Compound	Symmetry	System	Method	Remark	Result
half-cell reaction [Sn(C₆H₄O₂)(OH)₃(H₂O)]⁻ + 2 H⁺ + 2 e⁻ ⇌ [Sn(C₆H₄O₂)(OH)]⁻ + 3 H₂O (aqueous)	-	ligand, in any protonation state: catecholate	r2SCAN-D4/SMD//B3LYP-D4 with 12 explicit outer waters	the method's mean absolute error on like measurements is 0.30 V	standard reduction potential vs. SHE -0.04 V
otherwise clean Ge(001)-2×1	-	reaction GaCH3* → Ga* + CH3* (decomposition of an adsorbed fragment; the group's CH3 moves to a surface Ge atom that is two bonds from its site) bridging the two atoms of one dimer (Ge and Ge), 2.56 nm² cell	r2SCAN+rVV10	the initial surface has a lower form; the surface rearranged as it relaxed	difference in zero-point energy between products and reactants (products minus reactants) 0.03 eV
SiO2 on Si3N4	-	Si atom (bonded to 3 O at 1.62 to 1.68 Å and 1 Si at 2.48 Å; 1.3 Å from the defect's centre; 3.9 Å into the amorphous SiO2 from the interface) at an O vacancy (charge 0; 5.1 Å into the amorphous SiO2 from the interface) in a stack	r2SCAN ΔSCF on HSE06 geometries	atoms' shifts narrowly missed their lab check; one small model of the interface; the frozen core made Si's shifts 12% too large in test molecules	Si 2p core-level shift relative to the same atom in the defect-free structure -0.64 eV
platinum cobaltate	R3̄m	delafossite structure, in shear on (0001) along [01-10], other stresses relaxed	DFT (PBEsol)	-	Cauchy shear stress τ under 21% shear deformation 18.5 GPa; Cauchy shear stress τ under 24.5% shear deformation 21.8 GPa; Cauchy shear stress τ under 28% shear deformation 25.0 GPa; Cauchy shear stress τ under 31.5% shear deformation 27.9 GPa; Cauchy shear stress τ under 35% shear deformation 29.4 GPa; Cauchy shear stress τ under 36.8% shear deformation 29.0 GPa
amorphous ternary oxide containing gallium and zinc in a mole ratio of 2 to 1	-	O atom (bonded to 3 Ga at 1.87 to 1.94 Å), quenched sample no. 6, free of defects	r2SCAN with semicore states	such values missed their lab check; a learned potential made the glass	¹⁷O quadrupole coupling constant (C_Q) 6.24 MHz
rutile SnO2	P42/mnm	N on O's site next to Zn on Sn's site, charge 0, spin 1/2, about C1 symmetry, nucleus: O with 3 Sn at 2.05 to 2.08 Å, 2.8 Å from the atom with the most spin	HSE06 hybrid DFT	-	atomic p spin population ρp (PAW sphere) 0.021 electrons
surface W vacancy on C11b WSi₂(112) with Si termination	-	topmost atoms moved to the most favorable positions found, as-cut periodicity retained	DFT (PBEsol)	the same calculation in r2SCAN missed its lab check on pure metals' adatoms; its lowest form is Si vacancy plus W vacancy plus Si adatom; a lower path may exist; may depend on the cell's size; this form of the face wouldn't be stable in equilibrium; may not be converged with the cell's size	activation energy for diffusion along [111̄] (formation + migration), stoichiometric crystal at 300 °C 5.81 eV; activation energy for diffusion perpendicular to [111̄] (formation + migration), stoichiometric crystal at 300 °C 5.72 eV
rhombohedral barium titanium oxide	R3m	Au substitutional on Ba (Au_Ba)	DD-RSH-CAM	the carriers may be the host's own; a charge may not be stable; this method missed its lab check	most positive stable charge 3 e
tetragonal (P42/nmc) ZrO2 with V on 3.12% of the cation sites and N on 1.56% of the anion sites	-	stress-free, one quasi-random Zr31VO63N cell	r2SCAN+rVV10	not checked against measurements	average ion-clamped dielectric constant ε∞ 5.21
a shorted capacitor of tetragonal (P4mm) PbTiO3 (001) between RuO2-ended SrRuO3(001) electrodes	-	17 cation planes thick, ending in PbO, cubic perovskite SrRuO3 strained to fit the film, abrupt single-domain model, with La in place of all the outermost cations at its top interface, polarized away from the top interface, reached by spontaneous reversal from the opposite polarity	PBEsol with a finer k-mesh on r2SCAN+rVV10 geometries	the same calculation in HSE06 missed its lab check; sensitive to spin; carriers spilled into the film in r2SCAN+rVV10, so barriers and fields reflect a pinned band edge, not the interface	electron Schottky barrier height with polarization pointing away from the interface 0.52 eV; conduction-band offset from the electrode Fermi level (P toward the interface) -0.06 eV; p-type Schottky barrier with polarisation pointing away from the interface 1.14 eV; hole injection barrier at the electrode to which the polarization points 1.72 eV
perovskite CaTiO₃ doped with Bi and K on the Ca site (1 and 1 per 8 formula units, respectively)	-	lowest-energy arrangement found, fully relaxed cell, space group Pmm2, pseudocubic a ≤ b ≤ c	PBEsol on r2SCAN+rVV10 geometries	not checked against measurements; functionals give different space groups	avg. K Born effective charge (BEC, aa component) 1.12 e; average K Born charge Z* parallel to b 1.19 e; average Born effective charge of K along the c axis 1.23 e; avg. Ti Born effective charge (BEC, aa component) 6.67 e; average Ti Born charge Z* parallel to b 6.29 e; average Born effective charge of Ti along the c axis 5.62 e
antipolar orthorhombic Pbca HfO₂ with an erbium cation fraction of 6.25% and a compensating oxygen-vacancy concentration of 1.56% of O sites	-	lattice-matched to the polar phase's (111) plane under 0% biaxial strain, own minimum-energy orientation, cation disorder from a single Hf₃₀Er₂O₆₃ SQS	r2SCAN+rVV10	-	average effective coordination number of Er 6.9; mean bond length around Er 2.276 Å; average effective coordination number of Hf 6.7; mean bond length around Hf 2.128 Å; average effective coordination number of O 3.4; mean bond length around O 2.133 Å